Calculated properties

r²SCAN run on C4KN3 in Pmmn, orthorhombic finished: average volume per atom = 18.2 Å³ per atom
r2SCAN+rVV10 run on CeO4Th in P4/mmm, tetragonal finished: average volume per atom = 13.9 Å³ per atom
r²SCAN run on C40 Al2W finished: average volume per atom = 15.2 Å³ per atom
r²SCAN run on Li5PdSe in P4/mmm, tetragonal finished: average volume per atom = 16.1 Å³ per atom